La on the Hf sublattice at the 180° domain boundary on (010) in polar orthorhombic Hf₀.₅Zr₀.₅O₂ (Pca2_1, No. 29), with the tetragonal pattern kept and the polar layers in register, cations ordered in planes that alternate along c, at +1% biaxial strain across the polar axis, charge -1, defect at (0, 0, 0) of the non-polar parent's cell, one defect per 53 Å² of wall by r2SCAN+rVV10 -> shortest La bond length at the most stable site at the domain wall 2.25 Å, La Bader charge at the energetically favoured wall site 2.15 e, shortest lanthanum bond in the energetically preferred domain 2.24 Å, Bader charge on La in the energetically favored domain 2.15 e
La in place of Hf paired with a vacancy of O at the 180° domain wall on (010) in polar orthorhombic (Pca21) HfO2, with the tetragonal pattern reversed and the polar layers in register, which is locally Pbca, charge +1, defect at (0, 0, 0) and (0.25, -0.25, -0.25) of the non-polar parent's cell, 3-fold O site, one defect per 53 Å² of wall by r2SCAN+rVV10 (remark: the defect changes its form as the wall passes) -> shortest La bond length at the most stable site at the domain wall 2.35 Å, La Bader charge at the energetically favoured wall site 2.15 e
La_Zr–V_O pair at the 180° domain wall lying in the (010) plane of the polar o-phase (Pca2₁) of ZrO₂, DW with no tetragonal-mode reversal or polar-layer shift, charge state +1, complex at (0, 0, 0) and (-0.25, -0.25, 0.25) of the nonpolar parent, 3-coordinate O site, 54 Å² of DW per complex by r2SCAN+rVV10 (remark: the defect changes its form as the wall passes) -> shortest La bond length at the most stable site at the domain wall 2.28 Å, La Bader charge at the energetically favoured wall site 2.13 e